{"formula": "CoMo₂B₂", "sg": "Immm", "xc": "r²SCAN", "a-axis thermal pressure coefficient at 300 K [MPa/K]": 5.5, "temperature derivative of thermal pressure in the b direction at 300 K [MPa/K]": 5.4, "thermal pressure coefficient along the c axis at 300 K [MPa/K]": 5.8}